TiSnF6 [P1, triclinic]
functional: DD-r²SCANH with spin-orbit coupling
calculated bandgap energy: 5.93 eV

RbZn2InO4 [R-3m, rhombohedral]
functional: hybrid DFT (HSE06)
calculated minimum vertical gap between the valence and conduction bands: 3.02 eV
density: 5.98 g/cc
E_hull (compound itself excluded from the hull): 26 meV atom⁻¹

TlNbSe3 [Cmc21, orthorhombic], (023) surface
functional: r²SCAN+rVV10
remark: may be polar
surface energy per unit area: 0.36 J/m²

Er2HfSeS4 [Pnma, orthorhombic], temperature: 300
functional: Boltzmann equation in r²SCAN
r²SCAN-calculated mean κph at room temperature: 3.13 W/(m·K)
minimum over directions of the lattice thermal conductivity κl at room temperature from r2SCAN Boltzmann transport: 2.37 W/(m·K)
κL,max/κL,min at room temperature (r2SCAN, BTE): 1.49
mean phonon Γ/ω (r2SCAN, 300 K): 1.8 %
off-diagonal share of the lattice thermal conductivity at room temperature from r2SCAN Boltzmann transport: 7.93 %

Zr13Re2 [I4/m, tetragonal]
functional: r²SCAN, from the optical spectrum
ωp,intra: 2.42 eV

Cd2Te3O8 [C2, monoclinic]
functional: DFT (r2SCAN)
cell volume per atom: 18.6 Å^3/atom

BeAlSbTe [R3m, rhombohedral], temperature: 300
functional: Boltzmann equation in PET-MAD, on a structure that the potential relaxed and DFT didn't
off-diagonal share of the lattice thermal conductivity at room temperature in an MLIP-based BTE calculation: 0.31 %
fraction of the scattering of heat-carrying phonons arising from four-phonon (4ph) processes at room temperature in a Boltzmann transport calculation with a machine learning interatomic potential (MLIP): 15.1 %
Λ at κ_cum/κL = 0.5 (MLP-based phonon BTE, 300 K): 127.5 nm
300 K lattice thermal conductivity (LTC) along a from the Peierls–Boltzmann equation using a machine-learned potential: 29.35 W/(m·K)
κph,b (300 K, MLIP + BTE): 29.35 W/(m·K)
lattice contribution to the c-axis thermal conductivity at room temperature from Boltzmann transport theory with a machine learning potential (MLP): 35.12 W/(m·K)

arsenic telluride [Pnn2, orthorhombic]
functional: r²SCAN+rVV10
net magnetic moment μ: 0.00 μ_B/atom

Y2GaAl5 [I4/mmm, tetragonal]
functional: DFT (r2SCAN)
density: 4.17 g/cc
cohesive energy of the solid: 4.08 eV per atom
DOS(EF): 0.273 per eV per atom

HgIn2Se2 [P-3m1, trigonal]
functional: hybrid DFT (HSE06)
calculated minimum vertical gap between the valence and conduction bands: 1.07 eV
calculated Eg (with SOC): 1.04 eV

TiV2B4 [Immm, orthorhombic], (010) surface
functional: DFT (r2SCAN)
surface energy per unit area: 4.01 J/m²

CsYMgS3 [Cmcm, orthorhombic]
functional: hybrid DFT (HSE06)
calculated bandgap energy: 3.89 eV

K5InSe4 [Pbca, orthorhombic], temperature: 300
functional: Boltzmann equation in PET-MAD, on a structure that the potential relaxed and DFT didn't
mean LTC at room temperature (phonon Boltzmann equation, machine-learned force field): 0.39 W/(m·K)
largest principal value of the lattice thermal conductivity tensor at room temperature (machine learning interatomic potential, phonon BTE): 0.41 W/(m·K)
lowest directional lattice thermal conductivity at room temperature from the Boltzmann transport equation with a machine-learning interatomic potential: 0.38 W/(m·K)
ratio of κL along the most conductive direction to that along the least conductive at room temperature (Boltzmann transport, ML interatomic potential): 1.09
orientation-averaged phonon thermal conductivity at room temperature excluding phonon-isotope scattering (BTE with MLIP force constants): 0.39 W/(m·K)
MLIP-BTE average phonon linewidth normalized by frequency at room temperature: 4.86 %

Na4Li2Fe3(PO4)4 [P-1, triclinic]
functional: r²SCAN+U
density: 3.43 g/cc
E_hull (compound itself excluded from the hull): 25 meV atom⁻¹

Cu2TiTe3 [Pmmn, orthorhombic]
functional: r²SCAN+rVV10
modulus of rigidity (G): 15 GPa
Young's modulus: 37 GPa

Zn4GeSiS4 [R3m, rhombohedral]
functional: DFT (r2SCAN)
cell volume per atom: 20.1 Å^3/atom

Ba2SiSb4 [Cm, monoclinic]
functional: DFT (r2SCAN)
remark: without scattering by electrons; metallic, and in good metals electrons carry most of the heat; the lattice part leaves out scattering by electrons, so may be too high
phononic thermal conductivity κph parallel to the crystallographic a axis at room temperature from the BTE at the r2SCAN level: 1.01 W/(m·K)
b-axis lattice thermal conductivity at room temperature from the Boltzmann transport equation with r2SCAN: 2.40 W/(m·K)
lattice thermal conductivity along the c axis at room temperature (BTE, r2SCAN): 1.79 W/(m·K)
directionally averaged lattice thermal conductivity κl at room temperature for a monoisotopic composition (Peierls–Boltzmann equation, r2SCAN): 1.73 W/(m·K)
max. principal κL (300 K, BTE, r2SCAN): 2.40 W/(m·K)

α-bismuth niobate, (101) surface
functional: DFT (r2SCAN)
surface energy per unit area: 0.71 J/m²

Li3Y2AlN4 [P-3m1]
functional: DFT (r2SCAN)
calculated bandgap energy: 1.95 eV

KNaPd3PtSe6 [P3m1, trigonal]
functional: hybrid DFT (HSE06)
calculated bandgap energy: 1.63 eV

Ca2FeMo3O12 [C2/c, monoclinic]
functional: r²SCAN+U
cell volume per atom: 12.3 Å^3/atom

Y3Sb5O12 [I-43m, cubic], temperature: 300
functional: Boltzmann equation in PET-MAD, on a structure that the potential relaxed and DFT didn't
off-diagonal share of the lattice thermal conductivity at room temperature in an MLIP-based BTE calculation: 27.75 %
fraction of the scattering of heat-carrying phonons arising from four-phonon (4ph) processes at room temperature in a Boltzmann transport calculation with a machine learning interatomic potential (MLIP): 4.3 %
Λ at κ_cum/κL = 0.5 (MLP-based phonon BTE, 300 K): 51.8 nm
300 K lattice thermal conductivity (LTC) along a from the Peierls–Boltzmann equation using a machine-learned potential: 1.98 W/(m·K)
κph,b (300 K, MLIP + BTE): 1.98 W/(m·K)
lattice contribution to the c-axis thermal conductivity at room temperature from Boltzmann transport theory with a machine learning potential (MLP): 1.98 W/(m·K)

CaRe4B4 [P42/n]
functional: DFT (PBEsol)
B0: 259 GPa

In3AsP2 [Imm2, orthorhombic], wavelength: 670, thickness: 2000, diameter: 20, bias: 3, gap: HSE06, bands: semilocal, electron mobility: 15000
functional: a photodiode's simulation (drift-diffusion from r²SCAN and HSE06, with an input set by hand)
remark: with an input set by hand
PD bandwidth: 53.68 GHz
QE at 670 nm: 100 %
bandwidth-efficiency product: 53.68 GHz
saturation current density J_sat: 6028.1 A/cm²

iridium diphosphide [P21/c, monoclinic]
functional: hybrid DFT (HSE06)
calculated bandgap energy: 1.17 eV
experimental value: optical gap 1.1 eV (298 K)

Sm11Rh4Hg9 [Cmmm, orthorhombic]
functional: r²SCAN, for the best-conducting or the mean polarisation
lowest plasmon resonance energy (max-conductivity or avg. polarization): 12.71 eV

Cu5Zn2Al5 [R-3m, rhombohedral]
functional: DFT (r2SCAN)
hyperbolic window width ΔE: 0.00 eV
chroma √(a*² + b*²): 3
perceptual lightness L*: 81
red–green coordinate a*: -3
CIE 1976 colour parameter b*: 0.0
smallest eigenvalue of the plasma frequency tensor: 6.38 eV

MgCdInAsSe2 [P3m1, trigonal]
functional: TASK
calculated min. direct gap minus Eg (TASK mGGA): 0.00 eV

Ta3C [R-3c, rhombohedral]
functional: DFT (r2SCAN)
cell volume per atom: 15.1 Å^3/atom

CdTe2 [Pa-3, cubic], temperature: 600, bands: hse06, carriers: electrons, doping: 19
functional: strained cells' stresses (r²SCAN+rVV10)
longitudinal modulus used as AMSET input: 70 GPa

CdSbAs [I212121, orthorhombic], temperature: 900, bands: hse06, carriers: holes, doping: 19
functional: strained cells' levels (r²SCAN, without spin-orbit coupling)
hole deformation potential: 1.2 eV

TiWC2 [R-3m, rhombohedral]
functional: DFT (r2SCAN)
TD-DFT optical penetration depth δp at λ = 30.4 nm: 16.5 nm
TD-DFT optical penetration depth δp at λ = 58.4 nm: 5.4 nm
TD-DFT reflectivity R at λ = 30.4 nm: 0.53 %
TD-DFT reflectivity R at λ = 58.4 nm: 32.9 %